## cadmium metagermanate (R$\bar{3}$c)
DFT-PBEsol results
remark: doubtful
mean electronic relative permittivity: 5.209
long-wavelength refractive index (mean over directions): 2.282